Simulation summary

ordered Ge0.5Si1.5C3 [R3m, no. 160], external pressure of 1 GPa by WC → calculated band gap 0.00 eV
gallium monoselenide [C2/m, no. 12] by PET-OMat-S+D3(BJ) (machine-learned potential) → lowest optical phonon at the zone centre (negative if imaginary) 93.51 cm⁻¹